We ran r2SCAN+rVV10 on free-standing monolayer 1H-MoS2 at 2% biaxial tension with two S vacancies, one in each face and as close as possible, plus one adsorbed Ru atom (at the first-order saddle point of the penetration path) (remark: the spin state depends on the k-mesh) and found that its Hirshfeld moment of Ru is 0.79 μB and its net spin moment is 0 μB.
We ran rev-vdW-DF2 on single Ru atom on unsupported 1H-phase TaS2 monolayer with one substitutional O at an upper-face S site (at its most stable site) and found that its Hirshfeld moment of Ru is 0.00 μB and its net spin moment is 0 μB.